According to r2SCAN meta-GGA, Mo substituting for Re in NaReF6 in Fm-3m (1 in 4) has a lattice parameter a of 8.306 angstrom and a relative change in mean atomic volume of 0.070 %.

According to r2SCAN+rVV10, the $\mathrm{Fe_{Os}}$ defect in monoclinic OsClBr$_3$ in Cc, no. 9 (on 1 of 6 sublattice sites) has a lattice parameter a of 7.216 angstrom, a unit cell dimension b of 14.41 angstrom, a lattice parameter c of 6.260 angstrom, an average bond length at the dopant site (6 nearest neighbors) of 2.556 angstrom and a relative change in mean atomic volume of 0.875 %.